DFT results

InGa2AsSb2 in I-4m2, No. 119, Cd_{In} defect, 1 of 5 replaced / HSE06 (remark: doubtful: the step to a band edge, which was taken from another method's bands, may not hold here) / computed electronic gap between occupied and empty levels: 0.000 eV
SnPt2Se6 in C2/m, No. 12 / PBE+D3(BJ) / volume: 21 Å³/atom
alpha-germanium(IV) nitride, O_{i}^0 defect, cell size N_atoms = 28 / PBEsol / largest atomic shift in the host crystal: 0.229 Å
cobalt disilicide, thin film exposing the (110) face, about 8 Å thick, with iron in place of the outermost silicon / BLYP / net spin moment: 1.0 μB per atom